DFT results

| compound | space group | functional | result |
|---|---|---|---|
| RaSrGa4O8 | Imm2 | r2SCAN | computed band gap 3.8 eV |
| PdAuF5 | P-1 | GW (G0W0@r2SCAN) | computed band gap 1.7 eV |
| CsBiMgTe3 | P21/m | r2SCAN+rVV10 shifted to the HSE06 gap | computed absorption threshold measured from the band-gap energy 0.27 eV; photon energy at which the direct absorption coefficient reaches 10 μm⁻¹ 2.45 eV; α_dir(589 nm) 0.00 per μm; ideal PCE at 0.5 μm absorber thickness (direct transitions only) 15.0 % |
| VNi12Ge3 | P4/mmm | r2SCAN | reflectivity (450 nm) 61 %; reflectivity (550 nm) 68 %; reflectivity (633 nm) 69 %; reflectivity (650 nm) 70 % |
| La3AgAl3Si2 | P-62m | r2SCAN | ΔEf -0.6 eV/atom |
| ZrZn11Ga | C2/m | r2SCAN | average interband dielectric loss factor ε″ over the 800–2500 nm band 33 |
| Ag2CuZnF6 | P2_1/c | r2SCAN | computed band gap 1.4 eV |
| HgMn3Cl8 | R-3m | HSE06 | computed direct band gap 3.26 eV; computed band gap including spin-orbit coupling 3.25 eV |
| Na3AuO3 | P4_2/mnm | r2SCAN | dNN(Au–O) 1.99 Å; dNN(Na–O) 2.25 Å |
| NiCuZn5 | P4/mmm | r2SCAN | ε″ (interband, 3 eV) 13; ε″ (interband, 5 eV) 5.2 |
| MnCrTi3(PO4)6 | P1 | HSE06 | computed direct band gap 1.66 eV |
| Na2U2HfS6 | C2/m | r2SCAN | average Na Bader charge 0.87 e; average U Bader charge 1.94 e; average Hf Bader charge 2.19 e; average S Bader charge -1.30 e |